formula; system; theory; remark; ETS − EIS, with the adsorbed state as initial state (IS) [eV]; transition-state energy relative to the separated reactants [eV]
Ge(100) (2×1) reconstructed surface with every dimer atom capped by one H; reaction Ge-H* + SiH3Cl → Ge-SiH3* + HCl, 1.28 nm² cell; ωB97M-V//r2SCAN+rVV10; r2SCAN+rVV10 missed its lab check on barriers; 1.91; 1.56